| Crystal | Symmetry | System | Method | Remark | Result |
|---|---|---|---|---|---|
| NbSc3O | Pm-3m, #221 | neutral Nb-on-Sc antisite, 40 atoms/cell | r2SCAN meta-GGA | - | average displacement of first-nearest-neighbor atoms away from the defect site 0.052 angstrom; maximum displacement of a host atom from its unrelaxed position 0.176 angstrom |
| Zr3SSe3Te2 | P3m1, #156 | Sc-for-Zr substitution (site 3 of 3), 1 out of 12 | r²SCAN+D3(BJ) | - | energy of substitution -0.13 eV |
| LaY4 | R-3m | neutral La vacancy, 35-atom cell, Y-rich | PET-OMAD-S (machine-learned potential) | - | formation enthalpy 0.91 eV |
| CoPuC2(010) slab | Amm2, #38 | 4.5 Å thick film | DFT (PBEsol) | - | γ_surf 2.53 J m-2 |
| CuLuO3 | Pnma, #62 | F-for-O substitution (next to 2 Cu), 1 out of 24 | r2SCAN meta-GGA | - | a-axis lattice constant 6.037 angstrom; unit-cell parameter b 6.975 angstrom; c lattice constant 5.139 angstrom; avg. dopant–NN distance (2 neighbors) 1.997 angstrom; atomic volume change ΔΩ/Ω0 0.076 % |
| MoPt | Pmma | (110) surface, 4.6 Å film | rMS-RPBEl | - | D(E) averaged from about 0.2 eV below to about 0.2 eV above EF 0.982 states/eV per atom |
| ordered InP0.875Sb0.125 | R3m, #160 | neutral Sb-on-In antisite (site 7 of 8), 48-atom supercell, referenced to the pure elements | DFT-LDA | doubtful: it includes the strain energy of another functional's geometry | formation enthalpy 1.39 eV |
| SnHfO4(001) slab | P2/c, #13 | 10.5 Å thick film | r2SCAN meta-GGA | - | electron affinity 4.04 eV |
| ordered PbSe0.8Te0.2 | I4/mmm, #139 | - | r²SCAN+SOC | - | calculated bandgap energy 0.00 eV |
| O1-nickel(IV) oxide | - | Co-for-Ni substitution, 1 out of 18 | HSE06+D3(BJ) | - | calculated maximum gap around the Fermi energy 2.244 eV; calculated E_gap (HOMO-LUMO) 2.244 eV; net magnetic moment of the simulation cell (spin only) 1 μB; maximum local spin moment 1.075 μB |
| Au4AgMgCa | I-4m2, #119 | - | rVV10 | - | D(E) averaged from about 0.4 eV below to about 0.4 eV above EF 0.315 states/eV per atom |
| CuMnLi14O9 | P3, #143 | - | r2SCAN meta-GGA | doubtful: the run may have ended in a false, metastable or unconverged electronic or spin state | formation energy -1.83 eV atom⁻¹ |